Simulation summary

NaInCl3 (space group No. 4), temperature: 900, bands: hse06, carriers: electrons, doping: 19 | AMSET without the carriers' screening of phonons (r2SCAN's bands fitted to HSE06's, with spin-orbit coupling) | μe (AMSET, 900 K) 0.0 cm2/V·s | μe (AMSET, 900 K, second-best axis) 0.0 cm2/V·s | POP share of the total electron scattering rate at 900 K (pure crystal) 99 % | polar optical phonon scattering rate of electrons in the pure crystal at 900 K 2339.9 per ps | electron drift mobility μ computed using AMSET at a carrier density of 10¹⁹ cm⁻³ and 900 K 0.0 cm2/V·s | electrical conductivity at an electron concentration of 10¹⁹ cm⁻³ and 900 K (AMSET) 1 S/cm
SrB2O4 (space group No. 60) | AMSET without the carriers' screening of phonons (r2SCAN's bands fitted to HSE06's, with spin-orbit coupling) | μe (AMSET, 900 K) 4 cm2/V·s | peak n-type thermoelectric power factor S²σ at 900 K from AMSET 1.7 μW/(cm K²) | AMSET thermopower at n = 10¹⁹ cm⁻³ and T = 900 K -348 μV/K | zT_max (n-type, 900 K, assumed κ_lat) 0.13 | μe (AMSET, 900 K, second-best axis) 4 cm2/V·s | polar optical phonon scattering rate of electrons in the pure crystal at 900 K 757.4 per ps
LaVN3 (space group No. 14), temperature: 900, bands: hse06, carriers: electrons, doping: 19 | AMSET without the carriers' screening of phonons (r2SCAN's bands fitted to HSE06's, with spin-orbit coupling) | μe (AMSET, 900 K) 1 cm2/V·s | μe (AMSET, 900 K, second-best axis) 1 cm2/V·s | POP share of the total electron scattering rate at 900 K (pure crystal) 96 % | polar optical phonon scattering rate of electrons in the pure crystal at 900 K 656.3 per ps | electron drift mobility μ computed using AMSET at a carrier density of 10¹⁹ cm⁻³ and 900 K 1 cm2/V·s | electrical conductivity at an electron concentration of 10¹⁹ cm⁻³ and 900 K (AMSET) 1 S/cm
CdInAlTe4 (space group I-4), temperature: 900, carriers: electrons, doping: 19 | AMSET, without screening, in r2SCAN with spin-orbit coupling | μe (AMSET, 900 K) 16 cm2/V·s | AMSET thermopower at n = 10¹⁹ cm⁻³ and T = 900 K -425 μV/K | peak n-type thermoelectric power factor S²σ at 900 K from AMSET 13.6 μW/(cm K²)
Bi4In2S9 (space group No. 165) | AMSET without the carriers' screening of phonons (r2SCAN's bands fitted to HSE06's, with spin-orbit coupling) | μe (AMSET, 900 K) 10 cm2/V·s | peak n-type thermoelectric power factor S²σ at 900 K from AMSET 3.2 μW/(cm K²) | AMSET thermopower at n = 10¹⁹ cm⁻³ and T = 900 K -333 μV/K | zT_max (n-type, 900 K, assumed κ_lat) 0.25 | μe (AMSET, 900 K, second-best axis) 14 cm2/V·s | polar optical phonon scattering rate of electrons in the pure crystal at 900 K 285.6 per ps
schafarzikite-type MgSb2O4 | AMSET without the carriers' screening of phonons (r2SCAN's bands fitted to HSE06's, with spin-orbit coupling) | μe (AMSET, 900 K) 2 cm2/V·s | peak n-type thermoelectric power factor S²σ at 900 K from AMSET 3.9 μW/(cm K²) | AMSET thermopower at n = 10¹⁹ cm⁻³ and T = 900 K -490 μV/K | zT_max (n-type, 900 K, assumed κ_lat) 0.26 | μe (AMSET, 900 K, second-best axis) 1 cm2/V·s | polar optical phonon scattering rate of electrons in the pure crystal at 900 K 666.5 per ps
Mg5Se4S (space group No. 71) | AMSET without the carriers' screening of phonons (r2SCAN's bands fitted to HSE06's, with spin-orbit coupling) | μe (AMSET, 900 K) 14 cm2/V·s | peak n-type thermoelectric power factor S²σ at 900 K from AMSET 8.6 μW/(cm K²) | AMSET thermopower at n = 10¹⁹ cm⁻³ and T = 900 K -374 μV/K | zT_max (n-type, 900 K, assumed κ_lat) 0.50 | μe (AMSET, 900 K, second-best axis) 15 cm2/V·s | polar optical phonon scattering rate of electrons in the pure crystal at 900 K 365.5 per ps
LiZn2F5 (space group No. 15), temperature: 900, bands: hse06, carriers: electrons, doping: 19 | AMSET without the carriers' screening of phonons (r2SCAN's bands fitted to HSE06's, with spin-orbit coupling) | μe (AMSET, 900 K) 3 cm2/V·s | μe (AMSET, 900 K, second-best axis) 3 cm2/V·s | POP share of the total electron scattering rate at 900 K (pure crystal) 99 % | polar optical phonon scattering rate of electrons in the pure crystal at 900 K 1049.9 per ps | electron drift mobility μ computed using AMSET at a carrier density of 10¹⁹ cm⁻³ and 900 K 3 cm2/V·s | electrical conductivity at an electron concentration of 10¹⁹ cm⁻³ and 900 K (AMSET) 4 S/cm
Sc4Ga4O11 (space group No. 1) | AMSET without the carriers' screening of phonons (r2SCAN's bands fitted to HSE06's, with spin-orbit coupling) | μe (AMSET, 900 K) 2 cm2/V·s | peak n-type thermoelectric power factor S²σ at 900 K from AMSET 2.5 μW/(cm K²) | AMSET thermopower at n = 10¹⁹ cm⁻³ and T = 900 K -472 μV/K | zT_max (n-type, 900 K, assumed κ_lat) 0.21 | μe (AMSET, 900 K, second-best axis) 1 cm2/V·s | polar optical phonon scattering rate of electrons in the pure crystal at 900 K 625.1 per ps
Ag2ZnSiSe3S (space group No. 8) | AMSET without the carriers' screening of phonons (r2SCAN's bands fitted to HSE06's, with spin-orbit coupling) | μe (AMSET, 900 K) 66 cm2/V·s | peak n-type thermoelectric power factor S²σ at 900 K from AMSET 5.4 μW/(cm K²) | AMSET thermopower at n = 10¹⁹ cm⁻³ and T = 900 K -227 μV/K | zT_max (n-type, 900 K, assumed κ_lat) 0.37 | μe (AMSET, 900 K, second-best axis) 67 cm2/V·s | polar optical phonon scattering rate of electrons in the pure crystal at 900 K 121.9 per ps
TlIn5S7 (space group No. 11) | AMSET without the carriers' screening of phonons (r2SCAN's bands fitted to HSE06's, with spin-orbit coupling) | μe (AMSET, 900 K) 9 cm2/V·s | peak n-type thermoelectric power factor S²σ at 900 K from AMSET 8.2 μW/(cm K²) | AMSET thermopower at n = 10¹⁹ cm⁻³ and T = 900 K -413 μV/K | zT_max (n-type, 900 K, assumed κ_lat) 0.52 | μe (AMSET, 900 K, second-best axis) 8 cm2/V·s | polar optical phonon scattering rate of electrons in the pure crystal at 900 K 371.5 per ps
SrV2O6 (space group No. 60) | AMSET without the carriers' screening of phonons (r2SCAN's bands fitted to HSE06's, with spin-orbit coupling) | μe (AMSET, 900 K) 0.0 cm2/V·s | peak n-type thermoelectric power factor S²σ at 900 K from AMSET 1.7 μW/(cm K²) | AMSET thermopower at n = 10¹⁹ cm⁻³ and T = 900 K -584 μV/K | zT_max (n-type, 900 K, assumed κ_lat) 0.14 | μe (AMSET, 900 K, second-best axis) 0.0 cm2/V·s | polar optical phonon scattering rate of electrons in the pure crystal at 900 K 1199.2 per ps